Compound & Symmetry & Functional & Electronic DOS in a window of about ±0.2 eV centered on the Fermi energy [states/eV per atom] \\
\hline
Zn2BaB2 & No. 139 & MS2 & 0.405 \\